With BEEF-vdW, we obtain for Sc$_{3}$Pd$_{2}$Zn$_{3}$ (P$\bar{6}$2m) a DOS near E$_{F}$ (about ±0.4 eV) of 0.696 states/eV per atom.
With HSE03, we obtain for a neutral interstitial oxygen atom (O$_{i}$) in Mg$_{8}$In (I4/mmm) (27-atom cell) a DOS near E$_{F}$ (about ±0.4 eV) of 0.370 states/eV per atom.
Calculations on a neutral strontium vacancy (V$_{Sr}$) in Sr$_{2}$Ir$_{4}$ZnSn$_{3}$ (P$\bar{4}$m2) (30-atom cell) with DFT-PBEsol yield a DOS near E$_{F}$ (about ±0.4 eV) of 0.419 states/eV per atom.
Calculations on iridium incorporated on the manganese sublattice (Ir$_{Mn}$) (next to 3 Al and 9 Mn) in γ2-Mn$_{5}$Al$_{8}$ (1 in 10) with HISS yield a DOS near E$_{F}$ (about ±0.4 eV) of 0.295 states/eV per atom, a spin polarisation near the Fermi level of -3.99 %, a total magnetization of the cell of 36.12 μB and a maximum local spin moment of 4.267 μB.
Calculations on tantalum incorporated on the germanium sublattice (Ta$_{Ge}$) in MnCo$_{2}$Ge (Fm$\bar{3}$m) (25% Ta) with DFT (LDA) yield a DOS near E$_{F}$ (about ±0.4 eV) of 0.617 states/eV per atom, a spin polarisation near the Fermi level of -5.97 %, a total magnetization of the cell of 20.81 μB and a maximum local spin moment of 3.157 μB.
With DFT (LDA), we obtain for Tl substituting for Ga in BaCaZn2Ga2 (P-3m1) (1 in 8) a DOS near E$_{F}$ (about ±0.4 eV) of 0.516 states/eV per atom.
Calculations on a neutral Zn-on-Zr antisite in ScZrZn2 (P4/mmm) (32-atom cell) with DFT-r2SCAN yield a DOS near E$_{F}$ (about ±0.4 eV) of 0.695 states/eV per atom.
Calculations on a neutral Ag-on-Ga antisite (4-fold site) in Sr2Au4AgGa3 (C222) (30-atom cell) with HSE03 yield a DOS near E$_{F}$ (about ±0.4 eV) of 0.361 states/eV per atom.
Calculations on lead incorporated on the tantalum sublattice (Pb$_{Ta}$) (site 1 of 2) in TiTa$_{2}$WN$_{4}$ (P3m1) (1 in 8) with DFT-r2SCAN yield a DOS near E$_{F}$ (about ±0.4 eV) of 0.287 states/eV per atom.
Calculations on Li substituting for Mg (site 2 of 3) in Ba2Mg4InGa3 (P-4m2) (1 in 16) with DFT (LDA) yield a DOS near E$_{F}$ (about ±0.4 eV) of 0.660 states/eV per atom.
Calculations on a neutral oxygen vacancy (V$_{O}$) (site 2 of 2) in La$_{2}$RuIrP$_{2}$O$_{2}$ (P$\bar{4}$m2) (32-atom cell) with DFT-PBEsol yield a DOS near E$_{F}$ (about ±0.4 eV) of 0.273 states/eV per atom.
Calculations on 6H-BaFeO$_{3}$ with vdW-DF-C09 yield a DOS near E$_{F}$ (about ±0.4 eV) of 0.245 states/eV per atom, a spin polarisation near the Fermi level of -67.12 % and a maximum local spin moment of 3.508 μB.
Calculations on a neutral zinc vacancy (V$_{Zn}$) (next to 2 Mo and 8 Zn) in Mo$_{2}$Zn$_{9}$Al$_{3}$ (P$\bar{3}$m1) (42-atom cell) with DFT-r2SCAN yield a DOS near E$_{F}$ (about ±0.4 eV) of 0.211 states/eV per atom.
With DFT-HSE06, we obtain for a neutral La vacancy (next to 6 Ag and 1 Pd) in La4PdAg3 (Pmm2) (32-atom cell) a DOS near E$_{F}$ (about ±0.4 eV) of 0.756 states/eV per atom.
Calculations on Ru substituting for Ta (7-fold site) in Ta3B4 (Immm) (1 in 15) with DFT-r2SCAN yield a DOS near E$_{F}$ (about ±0.4 eV) of 0.288 states/eV per atom.
With DFT-PBEsol, we obtain for lanthanum incorporated on the calcium sublattice (La$_{Ca}$) in ordered Ba$_{0.75}$Ca$_{0.25}$ (C2/m) (1 in 8) a DOS near E$_{F}$ (about ±0.4 eV) of 1.738 states/eV per atom.